Simulation summary

Task: estimate the DD-PBE0 on HSE06 geometries result for substitutional vanadium on the Si site next to a C antisite on the Si site in 4H-SiC (P6<sub>3</sub>mc, hexagonal) (4H polytype, charge -1, spin 1, on the quasi-cubic site of Si and the quasi-cubic site of Si, about C1 symmetry, nucleus: Si with 4 C at 1.85 to 1.91 Å, 3.17 Å from the atom with the most spin) (remark: the isotropic part lacks core polarization).
Answer: isotropic ²⁹Si hyperfine coupling a -15.7 MHz and axial ²⁹Si hyperfine coupling b (A∥ = a + 2b) -0.80 MHz